{"formula": "gas-phase reaction of Ru(CO)₃ with CH₄ giving the oxidative-addition product RuH(CH₃)(CO)₃", "xc": "CCSD(T)//ωB97X-D3(BJ)", "remark": "the same calculation in ωB97M-V missed its lab check on activation energies; part of the path wasn't followed, so the barrier may be higher; its basis overbinds saddles with such heavy atoms, so the barrier is probably too low", "ΔH‡(298 K) from separated reactants on the singlet surface [kJ/mol]": -11.6}
{"formula": "gas-phase ligand-exchange reaction TiF₄ + BCl₃ → TiClF₃ + BCl₂F", "xc": "PW6B95-D3(BJ)//ωB97X-D3(BJ)", "remark": "not checked against measurements; part of the path wasn't followed, so the barrier may be higher", "ΔH‡(298 K) from separated reactants on the singlet surface [kJ/mol]": 17.6}